Compound, Space group, System, Functional, Remark, Result
monoclinic hafnia, No. 14, "vanadium on the Hf site, charge +2, spin 1/2, about C1 symmetry, nucleus: Hf with 7 O at 2.02 to 2.21 Å, 2.19 Å from the atom with the most spin", HSE06 hybrid DFT, "hardly checked against measurements for such a metal; a lower, rearranged state exists; the isotropic part lacks core polarization", hafnium-177 hyperfine interaction tensor eigenvalue closest to zero -14.8 MHz; ¹⁷⁷Hf A-tensor eigenvalue of intermediate magnitude -15.9 MHz; largest-magnitude principal value of the ¹⁷⁷Hf hyperfine tensor -17.3 MHz
amorphous In-Ga-Zn oxide (In:Ga:Zn = 2:1:2), -, metal with a share of the trapped electrons at interstitial H (charge -1; with two electrons trapped on metals), LAK ΔSCF on r²SCAN geometries, "not checked against measurements; a learned potential made the glass; without the cell's charged background, about 0.2 eV higher per unit of positive charge; some sites may ionize in a larger cell; most sites include a lasting rearrangement of the glass; most sites are probably less stable than at charge +1", "average Ga 2p binding energy shift for 4 sites occupied by Ga, with respect to the Ga average in the defect-free film -0.40 eV; minimum Ga 2p core-level shift (CLS) across 4 Ga sites, referenced to the mean Ga binding energy in the defect-free film -0.80 eV; Ga 2p core-level shift (CLS) from the mean Ga 2p BE of the defect-free film, maximum across the 4 sites that are Ga -0.18 eV"
gas-phase reaction Sn(C5Me5)2 → Sn(C5Me5) + C5Me5, -, -, a collision-limit estimate on PBE0-D3(BJ), not checked against measurements, log10 of an upper bound on the high-pressure rate constant in s⁻¹ at 200 °C -5.6; log10 of an upper bound on the high-pressure rate constant in s⁻¹ at 300 °C -1.1; log10 of an upper bound on the high-pressure rate constant in s⁻¹ at 400 °C 2.0
non-crystalline Ga-Zn oxide of metal composition Ga:Zn = 1:2, -, "O atom (neighbours Ga at 1.89 Å (which has 5 O), Zn at 1.96 Å (3 O), Zn at 1.97 Å (4 O), Zn at 2.02 Å (4 O); 2.76 Å from the defect) at an O vacancy holding one H (charge +1; as H on metal; the missing O was bonded to 1 Ga and 2 Zn; nearest metals Ga at 1.7 Å, Zn at 1.9 Å, Zn at 3.3 Å, Zn at 3.3 Å and Ga at 3.3 Å)", HSE06 on r²SCAN geometries, such values missed their lab check; a learned potential made the glass, ¹⁷O quadrupole coupling C_Q (eQV_zz/h) 3.14 MHz; asymmetry parameter η of the electric field gradient tensor 0.85
β-gallium(III) oxide, -, "Zn on the Ga site paired with C on the O site (Zn_{Ga}–C_{O}), charge 0, spin 1/2, on the Ga site with 4 O at a mean 1.84 Å and the O site with 3 Ga at a mean 1.87 Å, about C1 symmetry, nucleus: Zn with 3 O at 1.88 to 1.95 Å and 1 C at 2.15 Å, part of the defect, 2.15 Å from the atom with the most spin", PBEsol on HSE06 geometries, the isotropic part lacks core polarization, ⁶⁷Zn isotropic hyperfine interaction A_iso 74.5 MHz; ⁶⁷Zn dipolar hyperfine coupling T (A∥ = a_iso + 2T) 12.4 MHz
P substituting for Ir at the coincidence interface of IrAl(110) with Ta-terminated WC-type TaN(0001), -, "A = 1.14 nm² per solute, coincidence lattice of 9:16 surface meshes, azimuthal rotation 5.9°, TaN strained by -0.4% and -4.2%", r2SCAN meta-GGA, "not checked against measurements; an idealized interface, with no sites tried inside the TaN; the host has moments that may be an artifact; the conductor would break within itself first", solute energy on the TaN fracture surface minus that on a substitutional site in bulk IrAl -4.44 eV
MgZn7Se8, No. 216, "Cr interstitial defect (Cr_{i}), ordered alloy, under the most favorable growth conditions for the defect, Δμ_Cr = 0 eV relative to the elemental phase", r²SCAN with HSE06 band edges, a lower state may be missing; an unsure finite-size correction; not checked against measurements, energy of formation for net charge +4 with the electron chemical potential at the VBM 0.32 eV; energy of formation for net charge +3 with the electron chemical potential at the VBM -0.40 eV
gaseous CrO2Br2, -, name: dibromodioxochromium, G0W0@ωB97X-D3(BJ)//ωB97X-D3(BJ), not checked against measurements, "binding energy of the occupied level numbered 13 from the HOMO, degenerate sets counted once 29.7 eV"
association complex formed by SnHCl and BH3 in the gas phase before they exchange ligands to yield SnH2 and BH2Cl, -, in the singlet electronic state, ωB97X-D3(BJ), -, relative entropy at 298 K and 1 bar (vs. separated reactants) -142.6 J/(mol K); Sn–B bond length (additional bond between the reactants) 2.40 Å; Mayer bond order (MBO) of the additional Sn–B bond linking the reactants 0.42; H–B bond length (additional bond between the reactants) 1.28 Å; Mayer bond order (MBO) of the additional H–B bond linking the reactants 0.63; overall charge on the first reactant's atoms by Hirshfeld (stockholder) partitioning 0.23 e
glassy GeSe2, -, "reaction Se-Se + CH3OH → Se-OCH3 + H-Se of one molecule with one Se-Se bond, representative 2.34 Å Se–Se bond, attacked Se with 1 Se + 1 Ge neighbours, leaving Se with 1 Se + 1 Ge at 98° to the bond", r²SCAN on r²SCAN+rVV10 geometries, "barely checked against measurements; a learned potential made the glass; other bonds change too; probably about 0.2 eV too low, to judge by coupled cluster on molecules", activation energy relative to the molecule's lowest-energy state next to the bond 2.35 eV
Rh(CH2CHCH2)3* + H* → Rh(CH2CHCH2)2* + CH3CHCH2* on Rh(111), -, -, optB88-vdW//rev-vdW-DF2, this method puts whole depositions too far uphill, reaction energy with each species adsorbed separately -1.71 eV
m-zirconium dioxide, -, "O monovacancy paired with Ta on the Zr site (V_{O}–Ta_{Zr}), energetically preferred configuration in each charge state", r2SCAN meta-GGA, not checked against measurements, "min eig(Pij), elastic dipole tensor, q = +1, EF − E_VBM = 0 (positive for expansion) -8.4 eV; middle eigenvalue of the elastic dipole tensor, charge state +1, EF at the valence band maximum (positive for lattice expansion) -6.4 eV; P_max(q = +1, EF = E_VBM), largest eigenvalue of the elastic dipole tensor (positive = expansion) -4.3 eV"
α-quartz SiO2, P3221, "Zr on Si's site next to Zr on Si's site, charge -1, spin 1/2, about C1 symmetry, nucleus: Zr with 4 O at 1.93 to 1.97 Å, part of the defect, 3.06 Å from the atom with the most spin", HSE06 hybrid DFT, "hardly checked against measurements for such a metal; a lower, rearranged state exists; the orbital term is left out, and may be large; the isotropic part lacks core polarization", ⁹¹Zr dipolar hyperfine term T (A∥ = a_iso + 2T) -15.1 MHz
HZO, No. 7, "La on the Hf site paired with F on the O site (La_{Hf}–F_{O}), polar orthorhombic phase, Hf and Zr in alternate (001) planes, charge +1, spin 1/2, on the O site with 1 Hf and 2 Zr at a mean 2.11 Å, about C1 symmetry, nucleus: La with 7 O at 2.29 to 2.98 Å and 1 F at 2.45 Å, part of the defect, 2.32 Å from the atom with the most spin", PBEsol on HSE06 geometries, "a lower, rearranged state exists", spin-up minus spin-down electron count in the atom's Voronoi cell 0.036 electrons
non-crystalline Ga-Zn oxide of metal composition Ga:Zn = 5:1, -, "Ga atom (bonded to 5 O; 3.98 Å from the defect) at an O vacancy (charge +2; the missing O was bonded to 2 Ga and 1 Zn; nearest metals Zn at 2.2 Å, Ga at 2.4 Å, Ga at 2.9 Å, Zn at 3.3 Å and Ga at 3.3 Å)", r2SCAN meta-GGA, "not checked against measurements; a learned potential made the glass; includes a lasting rearrangement of the glass; without the cell's charged background, about 0.2 eV higher per unit of positive charge; with the core hole its sign may differ", "initial-state Ga 1s core-level shift (CLS) from the mean Ga binding energy in the defect-free film 0.08 eV; Ga 1s BE shift (initial state only, same atom, defective minus pristine) -0.08 eV"
non-crystalline Ga-Zn oxide of metal composition Ga:Zn = 1:5, -, "Zn atom (bonded to 4 O; 2.72 Å from the defect) at an O vacancy (charge 0; the missing O was bonded to 1 Ga and 3 Zn; nearest metals Ga at 1.5 Å, Zn at 1.6 Å, Zn at 2.7 Å, Zn at 2.8 Å and Zn at 3.1 Å)", r2SCAN meta-GGA, such values missed their lab check; a learned potential made the glass, C_Q(⁶⁷Zn) 36.7 MHz; asymmetry parameter η of the electric field gradient tensor 0.83